| Formula | Case | Method | Remark | Average site-to-site jump length along the minimum-barrier percolating pathway [Å] |
|---|---|---|---|---|
| one additional F atom incorporated in an amorphous Ru37Ta37N26 matrix | mean of the model structures | r2SCAN on a learned potential's geometries | a learned potential made the glass | 1.7 |